First-principles data

compound	case	functional	bond length P-O (at the defect) [Å]	bond length C-P (at the defect) [Å]
sinoite (disilicon dinitride oxide)	P–C complex (PSi–CN), q = +1, point group C1	RPBE at r2SCAN's lattice	1.579	1.736